Calculated properties

At the r²SCAN+rVV10 level, H₂O₂ adsorbate on monoclinic HfO₂(001) bearing 7.6 bridging F per nm² from fluorination (molecularly adsorbed at 0.95 per nm²) (remark: one of several forms of this termination; the surface is metastable, as it has a lower form) shows a shortest bond length between an O atom of the adsorbate and an Hf atom of the surface of 2.35 Å, a H-bond distance (shortest), adsorbate O-H donor, H···O acceptor of 1.75 Å, a maximum change in O–H bond length upon adsorption of 0.035 Å and a largest change in O-O bond length on adsorption of 0.003 Å.